Computed values

Formula, System, Theory, Remark, Attempt frequency ν0 (Vineyard) across [-110] [THz], Magnitude of the imaginary mode frequency at the saddle point for the hop across [-110] [THz]
Si atom adsorbed on Si/W-terminated WSi2(110) (C11b phase), unreconstructed, DFT (r2SCAN), not checked against measurements; this ideal face wouldn't be stable in equilibrium, 15, 3.9